Within r2SCAN+rVV10, one gold atom on an unsupported, defect-free monolayer of 1T-HfS2 (at the transition state for passing through) is found to have a distance from the sheet's mid-plane of 0.04 Å, a Bader charge of Au of -0.14 e, a shortest Au-S distance of 2.34 Å, a shortest Au-Hf distance of 2.59 Å and a deformation energy of the sheet of 3.57 eV. the reaction Ru(chd)* → Ru(cyclo[CH2CHCHCHCHCH])* + H* on Ru(10-11) (chd: 1,3-cyclohexadiene) was studied in r2SCAN+rVV10//rev-vdW-DF2 (remark: this method puts whole depositions too far uphill), where its reaction energy (each species adsorbed separately) equals -0.79 eV. Within PBE0-D3(BJ)//ωB97X-D3(BJ), NH2OH → H2NO + H (gas phase) (parent molecule: hydroxylamine) (remark: not checked against measurements) is found to have a bond dissociation energy at 0 K of 2.95 eV. the reaction HfN* → Hf* + N* on Hf/N-terminated HfN(100) was studied in harmonic transition-state theory on rev-vdW-DF2 (remark: this method missed its lab check on barriers; the program warned about an electronic state), where its log10 of the forward rate constant in s⁻¹ (200 °C) equals -21.5, its log10 of the forward rate constant in s⁻¹ (300 °C) equals -15.5, its log10 of the forward rate constant in s⁻¹ (400 °C) equals -11.4 and its log10 of the backward rate constant in s⁻¹ (300 °C, per site at unit coverages) equals 11.5.